* La2MgO4 (space group Cmce, No. 64): HSE06 magnetic moment 0.0 μ_B/atom
* Zr2Fe3Ge (space group P6_3/mmc, No. 194): r²SCAN magnetic moment 0.8 μ_B/atom
* Sr5In3 (space group I4/mcm, No. 140): revTPSS magnetic moment 0.0 μ_B/atom
* Sc6Te2S3 (space group C2/m): r²SCAN magnetic moment 0.0 μ_B/atom
* Na2ZnGe3 (space group Cm, No. 8): r2SCAN+rVV10 magnetic moment 0.0 μ_B/atom
* CoSi26C27 (space group F-43m, No. 216): r²SCAN magnetic moment 0.1 μ_B/atom
* BaNi4TlAs4 (space group Cmmm, No. 65): r²SCAN magnetic moment 0.0 μ_B/atom
* Zn4TeS3 (space group P-43m, No. 215): r2SCAN+rVV10 magnetic moment 0.0 μ_B/atom